{"formula": "YSi", "sg": "Cmcm", "case": "0.2 at.% excess Si", "xc": "RPBE + dilute-defect thermodynamics", "remark": "the same calculation in r2SCAN missed its lab check on diffusion in compounds; a lower path may exist", "effective activation energy at 300 °C of diffusion by the Si antisite-vacancy pair, formation plus migration (along c) [eV]": 1.90, "effective activation energy at 300 °C of diffusion by the divacancy, formation plus migration (along c) [eV]": 4.53, "effective activation energy at 300 °C of diffusion by the Si interstitial, formation plus migration (along c) [eV]": 2.47}
{"formula": "TiSi", "sg": "Pnma", "case": "0.2 at.% excess Si", "xc": "PBEsol + dilute-defect thermodynamics", "remark": "the same calculation in r2SCAN missed its lab check on diffusion in compounds; a lower path may exist", "effective activation energy at 300 °C of diffusion by the Si antisite-vacancy pair, formation plus migration (along b) [eV]": 2.94}
{"formula": "ScSi", "sg": "Cmcm", "case": "0.2 at.% excess Sc", "xc": "PBEsol + dilute-defect thermodynamics", "remark": "the same calculation in r2SCAN missed its lab check on diffusion in compounds; a lower path may exist", "effective activation energy at 300 °C of diffusion by the Si antisite-vacancy pair, formation plus migration (along c) [eV]": 11.62}
{"formula": "PdSi", "sg": "Pnma", "case": "0.2 at.% excess Si", "xc": "r²SCAN + dilute-defect thermodynamics", "remark": "this method missed its lab check on diffusion in compounds; a lower path may exist", "effective activation energy at 300 °C of diffusion by the Si antisite-vacancy pair, formation plus migration (along b) [eV]": 1.16, "effective activation energy at 300 °C of diffusion by the divacancy, formation plus migration (along b) [eV]": 2.35}
{"formula": "RhSi", "sg": "P213", "case": "0.2 at.% excess Si", "xc": "PBEsol + dilute-defect thermodynamics", "remark": "the same calculation in r2SCAN missed its lab check on diffusion in compounds; a lower path may exist", "effective activation energy at 300 °C of diffusion by the Si antisite-vacancy pair, formation plus migration [eV]": 4.04, "effective activation energy at 300 °C of diffusion by the divacancy, formation plus migration [eV]": 3.75}